| crystal | system | functional | number of surviving N vacancies | number of surviving Si vacancies | number of surviving interstitials, off-site atoms and antisites | N_repl (same-species replacements) | distance between the initial and final positions of the primary knock-on atom (PKA) [Å] |
|---|---|---|---|---|---|---|---|
| silicon nitride | Si knock-on, β-Si3N4 structure, bonded to 4 N, 182-atom cell at 0 K, kicked about 3° off [-1010], 55° from pointing at a bonded neighbour, on a line that passes 0.9 Å from the N atom 3.2 Å ahead, one trajectory after a recoil of 74 eV | r2SCAN molecular dynamics | 0.00 | 1 | 4 | 0.00 | 5.3 |